Computed values

Task: estimate the HSE06 result for BaCa₂O₃ in P3̄m1.
Answer: calculated E_g 3.86 eV

Q: What does DD-r2SCANH with spin-orbit coupling give for ε-In₂S₃?
A: The calculated E_g is 1.79 eV.
In experiments on In2S3 (β, I41/amd), the band gap is 2.1 eV (indirect).

Q: What does r2SCAN give for SnSi3 in Pm-3m?
A: The calculated E_g is 0.00 eV.

Q: What does HSE06 give for ordered Mg₀.₇₅Hg₀.₂₅Se in I4̄2m?
A: The calculated E_g is 2.51 eV.

Q: What does HSE06 give for Li₂Tl₂GeTe₄ in Fmm2?
A: The calculated E_g is 0.98 eV.

Task: estimate the HSE06 result for Li₅BiS₄ in Immm.
Answer: calculated E_g 2.43 eV

Q: What does HSE06 give for Y2CS in R-3m?
A: The calculated E_g is 0.43 eV.

Task: estimate the HSE06 result for Hf₃SiO₈ in I4̄2m.
Answer: calculated E_g 6.32 eV

Task: estimate the HSE06 result for NaAlO₂ in Pna2₁.
Answer: calculated E_g 5.75 eV

Q: What does r2SCAN give for B1 AlN?
A: The calculated E_g is 5.52 eV.
Experiment gives AlN (2H wurtzite, P63mc) a band gap of 6.3 eV (direct).

Q: What does HSEsol give for KLaO₂ in R3̄m?
A: The calculated E_g is 5.14 eV.

Task: estimate the r2SCAN result for ZrMn₆Ga₂Sn₄ in P6/mmm.
Answer: calculated E_g 0.00 eV

Q: What does HSE06 give for K₂Hf₂S₅ in C2/m?
A: The calculated E_g is 1.93 eV.

Q: What does HSE06 give for cubic ZrOS?
A: The calculated E_g is 3.54 eV.

Q: What does DD-r2SCANH with spin-orbit coupling give for Ba₂Si₅N₈ in Pmn2₁?
A: The calculated E_g is 4.86 eV.
Experiment gives it an optical gap of 3.98 eV (approximate).

Task: estimate the HSE06 result for ZnInAsTe in I2₁2₁2₁.
Answer: calculated E_g 1.10 eV